Simulation summary

We ran r2SCAN meta-GGA on Al6Pt4Ba in P-6m2 and found that its interband ε2 at 3 eV is 9.4 and its interband ε2 at 5 eV is 7.6.
We ran r2SCAN meta-GGA on CuPd2Ba2 in C2/c and found that its electric field gradient (EFG) Vzz at barium nuclei is 10.4 ×10²¹ V/m², its ηQ(Ba) is 0.60, its modulus of the barium nuclear quadrupole coupling e²Qq/h is 59.3 MHz, its maximum barium nuclear quadrupole resonance (NQR) frequency is 31.4 MHz, its electric field gradient (EFG) Vzz at palladium nuclei is 13.2 ×10²¹ V/m² and its ηQ(Pd) is 0.77.